DFT results

Co3 Ge3 Ni1 Si1 Ti2 (space group No. 1), uniaxial ε_[100] = +2%, ε⊥ = 0 by LDA → density of states within about 0.2 eV of the Fermi level 0.814 states/eV per atom
Fe2 In3 (space group No. 164) by HSE06 → density of states within about 0.2 eV of the Fermi level 0.186 states/eV per atom, spin polarisation near the Fermi level -6.38 %, largest spin moment on one atom 2.799 μB